Cp adsorbed on Al/Ni-terminated NiAl(110) precovered with 12.2 Al per nm², 1.64 nm² cell | optB88-vdW//rev-vdW-DF2 (remark: the same calculation in rev-vdW-DF2 missed its lab check on clean surfaces) | formation energy (against CH4(g) and H2(g)): 4.94 eV
4H-SiC (P63mc), Cr on Si's site, 4H polytype, charge +1, spin 1/2, on the hexagonal site of Si, about C1 symmetry, nucleus: Si with 4 C at 1.88 to 1.91 Å, 3.1 Å from the atom with the most spin, mean of 3 alike | HSE06 (remark: the isotropic part lacks core polarization) | principal ²⁹Si hyperfine value (smallest in size): -15.8 MHz | principal ²⁹Si hyperfine value (middle in size): -16.4 MHz | principal ²⁹Si hyperfine value (largest in size): -19.6 MHz
gas-phase oxidative addition Ir(acac)(CO) + N2H4 → Ir(acac)(NH2)2(CO), acac: acetylacetonate | ωB97X-D3(BJ) | reaction entropy at 298 K and 1 bar: -171.7 J/(mol K) | zero-point contribution to the reaction enthalpy: 0.8 kJ/mol
dissociative electron ionisation of an isolated GeH₂I₂ molecule giving neutral GeHI₂, H⁺ and 2 outgoing electrons | CCSD(T)//ωB97X-D3(BJ) (remark: not checked against measurements) | thermochemical threshold energy at 0 K: 16.87 eV
amorphous phase of InGaZnO₄ (3 K/ps quench), O atom (bonded to 4 In; to 4 In and 1 Zn without the defect; 2.61 Å from the defect) at an O vacancy holding one H (charge +1; as H on metal; the missing O was bonded to 2 In and 1 Ga; nearest metals Ga at 1.9 Å, In at 2.0 Å, In at 2.4 Å, Ga at 3.3 Å and Zn at 3.4 Å) | HSE06 on r2SCAN geometries (remark: such values missed their lab check; a learned potential made the glass) | quadrupole coupling C_Q of ¹⁷O: 3.14 MHz
heavily Al-doped Si₃Ge (P-4m2) with 1.56% substitution on the Ge sublattice (1.9×10²⁰ cm⁻³), ordered alloy supercell, periodic charge-neutral doping, pristine r2SCAN lattice constants, SOC not included | TASK on r2SCAN geometries (remark: the same calculation in HSE06 missed its lab check) | computed change in the band gap (undoped host with as many holes in jellium): 0.004 eV | optical effective mass (undoped host with as many holes in jellium): 0.287 m_e | unscreened plasma energy (undoped host with as many holes in jellium): 0.952 eV
Cl adatom defect on a suspended 1T-SnS₂ monolayer | HSE06 (remark: one charge is never the lowest in HSE06 (negative U); such values missed their lab check) | transition level above valence band (+1/0): 1.75 eV | transition level below conduction band (+1/0): 0.77 eV | transition level relative to the vacuum level (+1/0): -5.69 eV | transition level above valence band (0/-1): 1.55 eV | transition level below conduction band (0/-1): 0.97 eV | transition level relative to the vacuum level (0/-1): -5.89 eV
WOCl₄ on hydroxylated α-Al₂O₃(0001) with 15.3 bridging OH per nm², associative (non-dissociative) adsorption at 0.73 nm⁻² | ωB97M-V//r2SCAN+rVV10 (remark: not checked against measurements; a bond of the surface opens) | adsorption energy (negative if bound): -1.07 eV
initially unpassivated AlN(101̄0) with chlorine adsorbed to an areal density of 6.5 atoms/nm², reaction HCl(g) → Cl(surface) + 1/2 H2(g), surface unit cell of 0.93 nm² | HSE06//r2SCAN+rVV10 (remark: not checked against measurements; a rebuilt layer, which a real surface needn't reach) | mean reaction energy (from zero up to this coverage): -1.13 eV
CH₃NCCH₂ on Ru/Si-terminated RuSi(110) (CsCl prototype) | rev-vdW-DF2 | longest C-N bond length within the adsorbate: 1.47 Å
a single Rh adatom at an A step (with a square microfacet), with Sb in every second site of its edge, of Rh(111) | r2SCAN+rVV10 (remark: the adatom is metastable, as it's lower once it enters or rearranges the surface; the slab's magnetism may be an artefact; the added element's arrangement is assumed) | energy at the step's foot relative to the terrace: -1.115 eV
gaseous [Hf(OH)4]2 | PBE0-D3(BJ) | shortest Hf-O distance (centre to ligand): 1.927 Å | longest Hf-O distance (centre to ligand): 2.170 Å | intrinsic atomic orbital charge on the central Hf: 1.65 e | Bader charge on the central Hf: 2.75 e | distance between the two central atoms: 3.564 Å
one Nb atom on a free-standing octahedral (1T) PtSe₂ monolayer missing one Se atom from its upper face | r2SCAN+rVV10 (remark: this method missed its lab check) | energy relative to the free atom (at the transition state for passing through): -3.19 eV | energy relative to bulk Nb (at the transition state for passing through): 3.57 eV
elemental silicon (Si), substitutional Ga atom neighboring interstitial Mn, ground-state configuration in each charge state | HSE06 | change in formation energy at a hydrostatic volume change of -1.5% (charge +1, Fermi level at the valence band top): 121 meV | change in formation energy at a hydrostatic volume change of +1.5% (charge +1, Fermi level at the valence band top): -117 meV | change in formation energy at -2% biaxial strain in the (001) plane in the most favourable orientation (charge +1, Fermi level at the valence band top): 295 meV | change in formation energy at +2% biaxial strain in the (001) plane in the most favourable orientation (charge +1, Fermi level at the valence band top): -31 meV | change in formation energy at -1% strain under uniaxial stress along [110] in the most favourable orientation (charge +1, Fermi level at the valence band top): 115 meV | change in formation energy at +1% strain under uniaxial stress along [110] in the most favourable orientation (charge +1, Fermi level at the valence band top): -12 meV
ZrAl3 (I4/mmm), (110) surface, outer planes as cut: Al4/Al2Zr2/Al4/Al2Zr2 at depths of 0.0/1.4/2.8/4.3 Å, axes: 4.0 × 4.0 × 17.3 Å | rev-vdW-DF2 (remark: not checked against measurements) | surface energy (at mid-range chemical potentials): 1.42 J/m² | surface energy (Al-poor limit): 1.54 J/m² | surface energy (Al-rich limit): 1.30 J/m²
gas-phase dissociation BMe2(iPr) → BMe(iPr) + CH3 | r2SCAN-D4//ωB97X-D3(BJ) (remark: not checked against measurements) | bond dissociation energy at 0 K: 4.07 eV